Calculations on the reaction Mg(OCH3)* + F* + CH3OH(g) → Mg(OCH3)2* + HF(g) at a top Mg atom (originally bonded to 5 F) on MgF₂(110) (1.58 nm² cell) with ωB97M-V//r²SCAN+rVV10 (remark: not checked against measurements; a state may be metastable) yield a ligand uptake energy (negative = exothermic) of 0.66 eV.
With r²SCAN on HSE06 geometries, we obtain for a N_O-Hf_Ge pair in alpha-quartz GeO₂ in P3₁21 (charge +1, spin 1, about C1 symmetry, nucleus: N with 1 Ge at 1.90 Å and 1 Hf at 2.35 Å, part of the defect and with the most spin) (remark: in a test radical the isotropic part was over 25% off the all-electron value) a ¹⁴N Fermi contact hyperfine constant of 50.4 MHz and an axial part b of the ¹⁴N hyperfine interaction (A∥ = a_iso + 2b) of -22.0 MHz.